First-principles data

Q: What does PBEsol give for K2HgSnTe4 (space group I-42m)?
A: The density is 5.688 g/cm3, the mean NN distance is 3.000 Å, the cell length a is 8.542 Å, the cell length c is 7.265 Å and the mean distance between the potassium site and the 10 closest atoms is 3.626 Å.
Experiment gives it a = 8.58, c = 7.358 Å (tetragonal, single crystal).

Q: What does r²SCAN give for CaPdF₆ (space group No. 225)?
A: The density is 3.044 g/cm3, the mean NN distance is 1.947 Å, the cell length a is 8.283 Å and the mean distance between the calcium site and the 6 closest atoms is 2.236 Å.
Experimentally, CaPdF6 (LiSbF6 type, R-3) has a density of 3.8 g/cm³ (direct density measurement).

Q: What does r²SCAN give for LiNbSO₆ (space group No. 146)?
A: The density is 4.427 g/cm3, the mean NN distance is 1.718 Å, the cell length a is 4.891 Å, the cell length c is 12.38 Å and the mean distance between the sulfur site and the 6 closest atoms is 1.653 Å.

Task: estimate the r²SCAN result for Re₆AlGe (space group No. 200).
Answer: density 17.31 g/cm3, mean NN distance 2.510 Å, cell length a 4.887 Å and mean distance between the rhenium site and the 14 closest atoms 2.840 Å

Task: estimate the r²SCAN result for In2AsSb (space group Pmm2).
Answer: density 5.571 g/cm3, mean NN distance 2.707 Å, cell length a 4.480 Å, b lattice parameter 13.49 Å, cell length c 6.308 Å and mean distance between the indium site and the 4 closest atoms 2.745 Å

Task: estimate the r²SCAN result for CaSc₂Ru (space group No. 123).
Answer: density 3.987 g/cm3, mean NN distance 2.886 Å, cell length a 3.269 Å, cell length c 9.006 Å and mean distance between the scandium site and the 9 closest atoms 3.014 Å

Q: What does rVV10 give for YTeH (space group No. 12)?
A: The density is 3.848 g/cm3, the mean NN distance is 2.229 Å, the cell length a is 7.509 Å, the b lattice parameter is 4.335 Å, the cell length c is 11.76 Å and the angle between the a and c axes of the conventional cell is 101.3 °.

Task: estimate the PBEsol result for Cu₄Sb (space group No. 87).
Answer: density 9.229 g/cm3, mean NN distance 2.563 Å, cell length a 6.011 Å, cell length c 3.744 Å and mean distance between the antimony site and the 12 closest atoms 2.701 Å

Task: estimate the HSE06 result for NaKSeO4 (space group I-4).
Answer: density 2.340 g/cm3, mean NN distance 1.890 Å, cell length a 5.917 Å, cell length c 8.311 Å and mean distance between the potassium site and the 4 closest atoms 2.719 Å

Q: What does r²SCAN give for LaAg₄In (space group No. 65)?
A: The density is 8.644 g/cm3, the mean NN distance is 2.909 Å, the cell length a is 5.644 Å, the b lattice parameter is 9.873 Å, the cell length c is 4.724 Å and the Ag-site bond distance averaged over the first neighbor shell is 2.963 Å.

Q: What does PBEsol give for orthorhombic CoSe2 (space group Pnnm)?
A: The density is 7.300 g/cm3, the mean NN distance is 2.354 Å, the cell length a is 4.808 Å, the b lattice parameter is 5.724 Å, the cell length c is 3.586 Å and the mean distance between the selenium site and the 3 closest atoms is 2.363 Å.
In experiments on it, the density is 7.22 g/cm³ (hastite, calculated from X-ray cell).

Task: estimate the r²SCAN result for InNbO4 (space group P21/c).
Answer: density 6.101 g/cm3, mean NN distance 1.995 Å, cell length a 5.760 Å, b lattice parameter 4.835 Å, cell length c 5.727 Å and angle between the a and c axes of the conventional cell 112.0 °